When an Ag-for-Zr substitution in m-ZrO2 (net spin 0 μB at charge -1 and 1 μB at charge -2) is calculated with r2SCAN (remark: such values missed their lab check), the luminescence band width at 0 K for capture of an electron by the defect with charge -1 is 0.50 eV.

We ran r2SCAN with HSE06 band edges on Ir on Ti's site in tetragonal BaTiO3 in P4mm (with the pure elements as reservoirs) (remark: the perfect host is probably unstable at 0 K; not checked against measurements) and found that its formation energy ΔEf with the Fermi level at the center of the bandgap is 7.79 eV and its preferred defect charge q with the electron chemical potential at mid-gap is 1 e.

We ran PBEsol on W substituting for Cu at the (211) twin boundary in θ-CuAl2 (one solute atom per 0.74 nm²) (remark: not checked against measurements) and found that its minimum segregation energy over all sites, relative to a substitutional site in bulk CuAl2 (negative if bound) is -0.61 eV.

When an O atom (bonded to 4 Zn; 3.62 Å from the defect) at interstitial H (charge -1; as H on metal; nearest metals Zn at 1.7 Å, Zn at 2.0 Å, In at 2.0 Å, In at 2.8 Å and Zn at 3.3 Å) in a-InZnO (In:Zn = 1:2) is calculated with LAK on r2SCAN geometries (remark: such values missed their lab check; a learned potential made the glass; it may ionize in a larger cell; usually not the lowest form at this charge), the C_Q(¹⁷O) is 1.91 MHz.

When gaseous InMe(SiH3) (name: methyl(silyl)indium) is calculated with binary-encounter-Bethe (BEB) theory on G0W0 levels//ωB97X-D3(BJ) (remark: not checked against measurements), the rate coefficient for ionization by electron impact (Maxwell–Boltzmann distribution, k_BT_e = 2 eV) is 1e-15 m³/s, the rate coefficient for ionization by electron impact (Maxwell–Boltzmann distribution, k_BT_e = 3 eV) is 5.5e-15 m³/s, the rate coefficient for ionization by electron impact (Maxwell–Boltzmann distribution, k_BT_e = 5 eV) is 2.7e-14 m³/s and the rate coefficient for ionization by electron impact (Maxwell–Boltzmann distribution, k_BT_e = 10 eV) is 1.1e-13 m³/s.

When SiHMe3 adsorbed on fluorinated anatase TiO2(101), with 5.2 terminal F and 5.2 bridging F per nm² (coverage 0.86 per nm², reacted: split into SiC2H6 (on F) and CH4 (unbound), 1 Si-H and 1 Si-C bonds opened and 1 C-H bond formed) is calculated with r2SCAN+rVV10 (remark: not checked against measurements; electrons probably enter the slab's conduction band, so it's sensitive to the cell and method; other products may be lower), the reaction energy for chemisorption from the gas, with reaction at the surface (negative = exothermic) is -1.63 eV.

When the reaction HfHCpCl* → HfCpCl* + H* on Hf/N-terminated HfN(100) is calculated with optB88-vdW//rev-vdW-DF2 (remark: the same calculation in rev-vdW-DF2 missed its lab check), the barrier height from the adsorbed reactant to the transition state is 0.97 eV.

We ran rev-vdW-DF2 on NiCp(NO) adsorbed on Ni-terminated δ-Ni2Si(100) (axes b < a < c) precovered with 4.8 I per nm² (1.05 nm² cell) and found that its intra-adsorbate Ni–N bond length is 1.80 Å and its intra-adsorbate N–O bond length is 1.19 Å.

When NH2 adsorbed on bare IrO2(110) (coverage 0.83 per nm², intact) is calculated with r2SCAN+rVV10 (remark: the thin slab distorts), the shortest N_ads–Ir_surf bond distance is 1.90 Å and the largest adsorption-induced change in N-H bond length is -0.014 Å.

When gaseous TaH2Cp2Br is calculated with ωB97X-D3(BJ), the dipole moment is 6.52 D.

We ran r2SCAN on a Ca-for-Nb substitution in NbN in P-6m2 (rich limits set by the pure elements or spontaneous vacancies, ignoring other compounds) (remark: not checked against measurements; a structure wasn't relaxed in its final electronic state) and found that its dissolution energy of Ca from bulk Ca (Nb-rich) is 2.57 eV and its dissolution energy of Ca from bulk Ca (N-rich) is -0.09 eV.

When the reaction of the OH⁻ anion with MoO2(OH)–OMoO2OH (model compound for MoO3) that cleaves the Mo–O linkage in water (2 further explicit waters, etchant at 1 mol/L, hydrolysis) is calculated with ωB97M-V/SMD//B3LYP-D4 (remark: this method missed its lab check; includes the metal's uptake of water; the metal may hold too few waters; forms with a further bridge, which can be much lower, were left out), the reactant complex (RC) electronic energy relative to infinitely separated reactants is -184.9 kJ mol⁻¹, the TS electronic energy relative to free reactants (Mo-O bond breaking) is -149.0 kJ mol⁻¹ and the relative electronic energy of the product complex (separated reactants set to zero) is -155.2 kJ mol⁻¹.